DFT results

Ti in place of one Si atom 0.5 Å below the Si/Ti-terminated C54-TiSi2(131) surface (axes a < b < c) was studied in RPBE on rescaled rev-vdW-DF2 geometries (remark: the same calculation in rev-vdW-DF2 missed its lab check on pure metals), where its substitution energy (Ti taken from solid Ti, Si returned to solid Si) equals -0.10 eV and its segregation energy (from the like site 4.6 Å deep, negative if this site is favored) equals -0.94 eV.
Within r2SCAN+rVV10 on rescaled rev-vdW-DF2 geometries, a single Al-for-Si substitution 0.3 Å under the mixed Ni–Si termination of NiSi(111) (axes b < a < c) (remark: the same calculation in rev-vdW-DF2 missed its lab check on pure metals) is found to have a substitution energy (Al taken from solid Al, Si returned to solid Si) of -0.14 eV and a segregation energy (from the like site 4.9 Å deep, negative if this site is favored) of -0.08 eV.